Calculations on V solute in AlSc [Pm-3m] (chemical-potential range limited by precipitation of the pure elements or by vacancies forming spontaneously, without other compounds as competing phases) with r2SCAN meta-GGA (remark: this method missed its lab check; this route is in doubt) yield an equilibrium activation energy Q for diffusion via Sc vacancies in the Sc-rich limit, measured from its lowest-energy site of 4.48 eV, an equilibrium activation energy for diffusion by the Al vacancy mechanism, relative to its most stable site (Sc-rich limit) of 3.43 eV, an equilibrium activation energy for diffusion by the Sc vacancy mechanism, relative to its most stable site (Al-rich limit) of 1.64 eV and an equilibrium activation energy Q for diffusion via Al vacancies in the Al-rich limit, measured from its lowest-energy site of 4.54 eV.